DFT results

We ran DFT-r2SCAN on TiSi2 (Strukturbericht C54), (011) twin boundary, C on Si site (Si replaced by the solute 1.5 Å from the plane of the boundary, one solute every 1.13 nm², axes a, b, c in order of increasing length) (remark: not checked against measurements) and found that its segregation energy from its most stable form, off the lattice sites beside an empty Si site, in bulk TiSi2 (negative if bound) is -0.14 eV.